First-principles data

AuPdSn4 (P4/mmm), In replacing Sn, 1 in 16 by PBEsol => average DOS within approximately ±0.4 eV of the Fermi level 0.419 states/eV per atom
CdRh11Ta4 (P4/mmm), middle pair by r2SCAN+SOC (remark: doubtful: it includes the strain energy of another functional's geometry) => binding energy Eb of the defect pair (negative for attraction) 0.025 eV